Computed values

Compound, Symmetry, Case, Functional, Remark, Result
non-crystalline In–Ga–Zn oxide with [In]:[Ga]:[Zn] = 5:1:6, -, "In atom (bonded to 6 O; 2.78 Å from the defect) at interstitial H (charge +1; as a hydroxyl; nearest metals In at 2.6 Å, Zn at 2.7 Å, In at 2.8 Å, In at 2.8 Å and Ga at 2.9 Å)", r²SCAN, "such values missed their lab check, which had only other elements; a learned potential made the glass; the sign means little, as η is near 1", ¹¹⁵In NMR quadrupolar coupling parameter C_Q 213 MHz; ηQ 0.94
orthorhombic IrSi (iridium monosilicide), Pnma, "diffusion of interstitial bromine, in its stable configuration Br displaces Si and occupies its site, along [010], where diffusion is fastest, Br2 pressure of 1 bar, dilute limit assumed, compound formation neglected", RPBE + harmonic transition-state theory on rescaled r2SCAN geometries and vibrations, "not checked against measurements; the lowest interstitial has a host atom off its site, which may take a high barrier to reach; the small cell strains the interstitial, raising its energy; the small cell strains the saddle, raising its energy", log10 permeability in atoms/(m·s) at 100 °C -79.2; log10 permeability in atoms/(m·s) at 400 °C -36.2; log10 permeability in atoms/(m·s) at 800 °C -16.2
"a single Mn adatom on Si(111), with one F on each top Si atom", -, -, r2SCAN+rVV10, this method missed its lab check on metal adatoms; functionals disagree on its spin; an idealized termination, "adatom adsorption energy, E_ads = E(slab+atom) − E(slab) − E(atom) -1.063 eV"
zircon-type hafnium(IV) silicate, -, "nickel-for-hafnium substitution, charge -2, spin 1, about C2v symmetry, nucleus: O with 1 Si at 1.61 Å, 1 Hf at 2.16 Å and 1 Ni at 2.20 Å, 2.2 Å from the atom with the most spin, mean of 2 alike", DD-PBE0 on HSE06 geometries, "the sign means little, as η is near 1", CQ(¹⁷O) -2.83 MHz
gaseous Sb(OH)2, -, name: dihydroxoantimony, binary-encounter-Bethe (BEB) theory on G0W0 levels//ωB97X-D3(BJ), not checked against measurements, 50 eV total electron ionisation (EI) cross-section 8.05 Å²; 70 eV total electron ionisation (EI) cross-section 8.50 Å²; 100 eV total electron ionisation (EI) cross-section 8.30 Å²; 200 eV total electron ionisation (EI) cross-section 6.67 Å²; 500 eV total electron ionisation (EI) cross-section 3.96 Å²; 1000 eV total electron ionisation (EI) cross-section 2.41 Å²
amorphous In-Ga oxide (In:Ga = 1:5), -, "Ga atom (bonded to 4 O; to 5 O without the defect; 3.80 Å from the defect) at an O vacancy holding one H (charge +1; as H on metal; the missing O was bonded to 1 In and 2 Ga; nearest metals Ga at 1.7 Å, In at 2.2 Å, Ga at 2.8 Å, Ga at 3.0 Å and Ga at 3.3 Å)", HSE06 on r2SCAN geometries, such values missed their lab check; a learned potential made the glass; includes a lasting rearrangement of the glass, ⁷¹Ga QCC (C_Q) 20.6 MHz
O impurity at the fcc Rh Σ9 (114)[1-10] symmetric tilt GB, -, 0.82 solute atoms/nm², GGA-PBEsol, the same calculation in r2SCAN missed its lab check, "segregation energy at the most stable site, relative to the most stable site in bulk Rh (negative = bound) -1.30 eV"
monoclinic gallium sesquioxide, -, "sulfur-for-oxygen substitution paired with a gallium vacancy, charge -3, on the Ga site with 4 O at 1.84 to 1.87 Å, the Ga site with 4 O at 1.84 to 1.87 Å, the Ga site with 4 O at 1.84 to 1.87 Å and the O site with 3 Ga at 1.84 to 1.94 Å, atom: Ga with 5 O at 1.95 to 2.12 Å and 1 S at 2.23 Å, 2.2 Å from the defect", PBEsol ΔSCF on r2SCAN geometries, "such values missed their lab check, which had only other elements", Ga 2p binding energy shift with respect to the corresponding site in the pristine bulk -0.93 eV; Ga 2p core-level shift with respect to the site-averaged pristine bulk value -1.00 eV
α-gallium mononitride, -, "fluorine-for-nitrogen substitution paired with a magnesium-for-gallium substitution, charge 0, spin 1/2, about C1 symmetry, nucleus: Ga with 4 N at 1.94 to 1.95 Å, 3.15 Å from the atom with the most spin", HSE06, this charge is never the stable one; the isotropic part lacks core polarization, principal value of A(⁶⁹Ga) closest to zero 66.4 MHz; intermediate-magnitude principal value of the ⁶⁹Ga hyperfine tensor 67.0 MHz; ⁶⁹Ga principal hyperfine coupling constant (largest in magnitude) 76.2 MHz
a-HfAl2O5, -, "one N2 molecule, at one cell's bottleneck, in a ring of 4 Al, 2 Hf and 6 O atoms, centred 1.58 Å from the nearest atom of the undisturbed glass, closest contact N to O 2.06 Å", r2SCAN+rVV10, "not checked against measurements; a learned potential made the glass; bonds of the glass change; for the intact gas, which may also react with the glass; the gas is partly an ion, which semilocal DFT favours; one of the path's saddles is unconfirmed, so the barrier may be too low; a lower path may be missing", Ea for permeation (highest transition state on the easiest route through the glass vs. the free gas) 5.50 eV; Ea for diffusion (highest transition state on the easiest route through the glass vs. the most stable site) 3.72 eV; ZPE correction to the permeation barrier 0.08 eV
hexagonal Ta5N6, P6_3/mcm, diffusion of interstitial iridium, PBEsol on r2SCAN geometries, "not checked against measurements; may be a little too low, as the path may rely on the cell's periodic images", "activation energy for migration within the (001) plane 3.13 eV; upper bound on the migration barrier for three-dimensional diffusion 4.25 eV; solution energy at the highest saddle point, relative to bulk Ir 8.73 eV"
orthorhombic TiSi2 (titanium disilicide), Cmcm, "vacancy-mediated migration of tin, on the Si site, paired with a V_Si, axes a < c < b", r²SCAN, not checked against measurements, solute–vacancy binding enthalpy at 0 K (positive when the pair is bound) 0.26 eV